Crystal  Symmetry  Functional  N(E) within ~0.2 eV of E<sub>F</sub> [states/eV per atom]  Average v<sub>F</sub> [10⁵ m/s]
NiRu<sub>2</sub>W  P4/mmm  WC  0.606  4.495